Calculated properties

## CoNi5Pt6 (Immm, no. 71)
r2SCAN results
mean Bader basin volume V_Bader of Co: 9.7 Å3
mean Bader basin volume V_Bader of Ni: 9.9 Å3

## Bi3TeO7 (C222_1, no. 20)
r2SCAN results
mean Bader basin volume V_Bader of Bi: 18.6 Å3
mean Bader basin volume V_Bader of Te: 11.2 Å3
mean Bader basin volume V_Bader of O: 14.5 Å3

## Sc4Au5Al (P4/mmm, no. 123)
r2SCAN results
mean Bader basin volume V_Bader of Sc: 10.9 Å3
mean Bader basin volume V_Bader of Au: 26.8 Å3
mean Bader basin volume V_Bader of Al: 9.6 Å3

## LiLa2Ir4Ge3 (P-4m2, no. 115)
r2SCAN results
mean Bader basin volume V_Bader of Li: 3.1 Å3
mean Bader basin volume V_Bader of La: 20.3 Å3
mean Bader basin volume V_Bader of Ir: 23.6 Å3
mean Bader basin volume V_Bader of Ge: 15.3 Å3

## Ac2Br5 (P2_1/m, no. 11)
r2SCAN+rVV10 results
mean Bader basin volume V_Bader of Ac: 27.5 Å3
mean Bader basin volume V_Bader of Br: 36.6 Å3

## ordered Ta0.5Nb0.5W0.5Mo1.5 (P2_1/m, no. 11)
r2SCAN results
mean Bader basin volume V_Bader of Ta: 15.9 Å3
mean Bader basin volume V_Bader of Nb: 15.3 Å3
mean Bader basin volume V_Bader of W: 17.5 Å3
mean Bader basin volume V_Bader of Mo: 16.5 Å3

## Y3Pd2Au3 (P-62m, no. 189)
r2SCAN results
mean Bader basin volume V_Bader of Y: 14.8 Å3
mean Bader basin volume V_Bader of Pd: 22.9 Å3
mean Bader basin volume V_Bader of Au: 26.5 Å3

## Pd3Ga (I4/mcm, no. 140)
r2SCAN results
mean Bader basin volume V_Bader of Pd: 15.8 Å3
mean Bader basin volume V_Bader of Ga: 11.5 Å3